Computed values

amorphous InGaZnO4 (cooled at 3 K/ps), Zn atom (bonded to 4 O; 3.38 Å from the defect) at interstitial H (charge -1; as H on metal; nearest metals Zn at 1.6 Å, Zn at 1.8 Å, Ga at 3.0 Å, Zn at 3.4 Å and Zn at 3.4 Å); LAK on r2SCAN geometries (remark: such values missed their lab check; a learned potential made the glass; usually not the lowest form at this charge; includes a lasting rearrangement of the glass); ⁶⁷Zn NMR quadrupolar coupling parameter C_Q 29.2 MHz